First-principles data

crystal, symmetry, system, functional, remark, E_f [eV]
hexagonal mercuric oxide, -, "neutral oxygen-site vacancy, under -0.75% of biaxial strain in the (0001) plane, 24-atom cell, Hg-rich", PBE+D3(BJ), -, 0.48
sillimanite (Al2SiO5), Pnma, "neutral O vacancy (next to 3 Al), 32-atom cell, from the pure elements", LAK, doubtful: it includes the strain energy of another functional's geometry, 7.21
InGa₃O₆, #146, "neutral indium antisite on the gallium site (site 2 of 3), 40-atom cell, from the pure elements", DFT-PBEsol, -, 1.01
Ga3PAsSb, P3m1, "neutral Ga vacancy (next to 3 As and 1 Sb), 24-atom cell, from the pure elements", DFT (LDA), doubtful: it includes the strain energy of another functional's geometry, 2.96
TaNbC₂, #166, "neutral nitrogen at an interstitial site, 32-atom cell, from the pure elements", DFT-PBE, -, 3.86
Sn₂GeSi₃N₈, #6, "neutral germanium antisite on the tin site (site 1 of 2), 28-atom cell, from the pure elements", DFT-PBE, doubtful: it includes the strain energy of another functional's geometry, -1.82
BiSbSeTe₂, -, "neutral tellurium-site vacancy (site 4 of 4) in a sheet, 20-atom cell, from the pure elements", SevenNet-l3i5 (machine-learned potential), -, 0.89
zirconium nitride, #194, "neutral native nitrogen interstitial, 36-atom cell, N-rich", PET-OMat-S (machine-learned potential), -, 2.88
Pt, Fm-3m, "neutral O interstitial, 27-atom cell, from the pure elements", DFT-r2SCAN, doubtful, 2.11
TaNbC, #156, "neutral native tantalum interstitial, 27-atom cell, from the pure elements", PET-OMAD-S (machine-learned potential), -, 7.08
ScAl2GaO6, R3, "neutral H interstitial, 40-atom cell, from the pure elements", PET-OMat-S (machine-learned potential), -, 1.45
Pb₇S₂Te₅, #12, "neutral native sulfur interstitial, 42-atom cell, from the pure elements", DFT-r2SCAN, doubtful: it includes the strain energy of another functional's geometry, 1.37
Cd₂SSe, #115, "neutral selenium-site vacancy, under +1.5% of biaxial strain in the (001) plane, 32-atom cell, from the pure elements", DFT-PBEsol, -, 2.78
Ge2Si5, Imm2, "neutral Cu interstitial, 28-atom cell, Si-rich", MACE-MPA-0 (machine-learned potential), -, 1.16
W4Ge3Si5, Amm2, "neutral Si-on-W antisite (next to 2 Ge and 8 Si), 24-atom cell, from the pure elements", DFT (LDA), doubtful: it includes the strain energy of another functional's geometry, 4.17
rock-salt HfN, Fm-3m, "neutral N vacancy, 32-atom cell, Hf-rich", SevenNet-l3i5 (machine-learned potential), -, -0.66
Cd2Zn4S3Te3, Cm, "neutral Te vacancy (site 1 of 3), 36-atom cell, from the pure elements", PET-OMat-S+D3(BJ) (machine-learned potential), -, 2.54
W2Nb2C3, I4/mmm, "neutral O interstitial, 35-atom cell, from the pure elements", DFT-PBEsol, -, -2.52
Cd₂SeTe, #156, "neutral tellurium-site vacancy, 36-atom cell, from the pure elements", DFT-r2SCAN, doubtful: it includes the strain energy of another functional's geometry, 2.73
WSiC₂, #156, "neutral carbon-site vacancy (next to 4 W), 32-atom cell, from the pure elements", PW91, doubtful: it includes the strain energy of another functional's geometry, -0.10
Eu₃Sb₅O₁₂, #217, "neutral native oxygen interstitial, 40-atom cell, from the pure elements", DFT-PBEsol, -, -0.70
PdNi, #166, "neutral palladium-site vacancy, 32-atom cell, Ni-rich", DFT-PBE, -, 1.51
Al3GaAs4, P-43m, "neutral Al vacancy, 32-atom cell, from the pure elements", SevenNet-l3i5 (machine-learned potential), -, 2.42
In₂AlSb₃, #156, "neutral indium antisite on the aluminum site, 24-atom cell, from the pure elements", DFT (LDA), -, 0.07